NiO6PoPt [P42nm, tetragonal] / r²SCAN+U / nearest neighbours (Pt–O): 1.99 Å / nearest neighbours (Ni–O): 2.02 Å / nearest neighbours (Po–O): 2.08 Å
Ca2NiAg [Amm2] / DFT-r2SCAN / nearest neighbours (Ni–Ag): 2.57 Å / nearest neighbours (Ca–Ag): 3.04 Å / nearest neighbours (Ca–Ni): 3.07 Å
At4Li2Zn [I-42m, tetragonal] / r²SCAN+rVV10 / nearest neighbours (Zn–At): 2.72 Å / nearest neighbours (Li–At): 2.83 Å
Al2Br6I2Ti [C2/m, monoclinic] / r²SCAN+U+rVV10 / nearest neighbours (Al–Br): 2.27 Å / nearest neighbours (Al–I): 2.55 Å / nearest neighbours (Ti–Br): 2.73 Å
Pd6AuSn [C2/m] / DFT-r2SCAN / nearest neighbours (Pd–Sn): 2.77 Å / nearest neighbours (Pd–Au): 2.78 Å / nearest neighbours (Pd–Pd): 2.78 Å
F2GeOSn [C2/m, monoclinic] / r²SCAN+rVV10 / nearest neighbours (Ge–O): 1.84 Å / nearest neighbours (Ge–F): 1.93 Å / nearest neighbours (Sn–O): 2.12 Å
Rb2Sb2Ti [Ibam, orthorhombic] / r²SCAN+rVV10 / nearest neighbours (Ti–Sb): 2.68 Å / nearest neighbours (Rb–Sb): 3.70 Å
Sr3Au4Si2 [C2/m] / DFT-r2SCAN / nearest neighbours (Au–Si): 2.44 Å / nearest neighbours (Sr–Si): 3.26 Å / nearest neighbours (Sr–Au): 3.27 Å